{"formula": "CoFeK2Se4", "sg": "C2, No. 5", "case": "+2.4% (001) biaxial strain, out-of-plane dimension fixed", "xc": "DFT (PBE)", "calculated bandgap [eV]": 0.00}
{"formula": "GeO8Zr3", "sg": "I-42m, No. 121", "case": "uniaxial strain ε = +1% along [110]", "xc": "DFT (PBE)", "calculated bandgap [eV]": 3.98}
{"formula": "CGe2Si", "sg": "P-6m2, No. 187", "xc": "HSE03", "calculated bandgap [eV]": 0.00}